Computed values

Compound & Case & Theory & Remark & ε$_v$ − ε$_F$ [eV] & E$_{CBM}$ − E$_F$ [eV] \\
\hline
GaSb (F-43m) with Zn on 6.25% of the Ga sites (1.1×10²¹ cm⁻³) & periodic array of neutral dopants, at the undoped r2SCAN+rVV10 lattice, no spin-orbit coupling & DFT (r2SCAN) & not checked against measurements & 0.375 & 0.896 \\